formula & case & functional & remark & result \\
\hline
hydroxyl-covered monoclinic HfO$_2$(-111) with OH densities of 2.3 nm⁻² (terminal) and 2.3 nm⁻² (bridging) & surface Hf atom (bonded to 6 O, and to N of the adsorbate; 1.5 Å below the adsorbate-free surface's top heavy atom) beside intact adsorbed SiMe2(NMe2)2, coverage 0.76 per nm² & PBEsol ΔSCF on r²SCAN+rVV10 geometries & its lab check passed, but had no case like this; less sure for a transition metal in a compound & XPS chemical shift of Hf 4f7/2 from the substrate component 0.21 eV \\
(101) surface of α-cristobalite SiO$_2$ with a single-silanol density of 4.9 nm⁻² & Hf atom (in C12H15Hf; bonded to H and 10 C, and to O of the surface) of the adsorbed product of the step O-Hf(MeCp)2(OMe)* → O-HfH(MeCp)2* + H2C=O (earlier: Hf(MeCp)2Me(OMe) binds at O-H and loses Me as CH4), coverage 0.61 per nm² & r²SCAN ΔSCF on r²SCAN+rVV10 geometries & not checked against measurements; the product may have lower forms; less sure for a transition metal in a compound & core-level Hf 4f7/2 binding-energy shift (relative to Hf bonded to O and 11 C in gaseous Hf(MeCp)2Me(OMe)) 0.69 eV; initial-state part of the Hf 4f7/2 shift (relative to Hf bonded to O and 11 C in gaseous Hf(MeCp)2Me(OMe)) 1.26 eV; final-state (screening) part of the Hf 4f7/2 shift (relative to Hf bonded to O and 11 C in gaseous Hf(MeCp)2Me(OMe)) -0.57 eV \\